compound	case	functional	remark	result
clean Ta(110) surface	Al atom (in C5H12AlO; bonded to O and 2 C, and to 2 Ta of the surface) of reacted AlMe2(OiPr) (split into C5H12AlO (on Ta) and H (on Ta)), adsorbed at a surface density of 0.81 × 10¹⁴ per cm²	RPBE ΔSCF on r2SCAN+rVV10 geometries	its lab check passed, but had no case like this; its calibration, in a metal, may not carry over; other products may be lower	Al 2p3/2 core-level binding energy (CLBE, Fermi-level reference, aligned to one measured peak) 72.90 eV
amorphous Al2O3 with 7.2 OH per nm²	surface Al atom (bonded to 4 O, and to N of the adsorbate; 1.7 Å below the adsorbate-free surface's top heavy atom) beside intact adsorbed ZrCp(NMe2)3, coverage 0.45 per nm²	r2SCAN ΔSCF on r2SCAN+rVV10 geometries	its lab check passed, but had no case like this; one small patch, and a learned potential made the glass; the surface is metastable, as it has a lower form; its calibration, in a metal, may not carry over; at best metastable, as a reacted form is lower; a bond of the surface opens	Al 2p3/2 BE (vs. E<sub>vac</sub> of the adsorbate-free surface, one-point calibration to experiment) 79.49 eV
F-terminated amorphous HfO<sub>2</sub> (6.7 F nm⁻²)	Al atom (bonded to 3 Cl, and to F of the surface) of intact adsorbed AlCl3, adsorbed at a surface density of 0.84 × 10¹⁴ per cm²	HSE06 ΔSCF on r2SCAN+rVV10 geometries	its lab check passed, but had no case like this; one small patch, and a learned potential made the glass; the surface is metastable, as it has a lower form; its calibration, in a metal, may not carry over	Al 2p3/2 BE (vs. E<sub>vac</sub> of the adsorbate-free surface, one-point calibration to experiment) 81.79 eV
AlN(0001), with three F for every four top Al atoms	surface Al atom (bonded to F and 3 N; 1.7 Å below the adsorbate-free surface's top heavy atom; one of 5 alike) beside intact adsorbed SiH2Cl2, coverage 1.00 per nm²	r2SCAN ΔSCF on r2SCAN+rVV10 geometries	its lab check passed, but had no case like this; the slab has an unscreened polarization field; the slab's own field lowers the top's lines by roughly 0.55 eV against the substrate's; its calibration, in a metal, may not carry over; at best metastable, as a reacted form is lower; a bond of the surface opens	Al 2p3/2 BE (vs. E<sub>vac</sub> of the adsorbate-free surface, one-point calibration to experiment) 79.67 eV